Calculations on luzonite-type InGa3P4 with LDA yield an alloy formation enthalpy from the F-43m parent compounds InP and GaP of 16.27 meV per atom.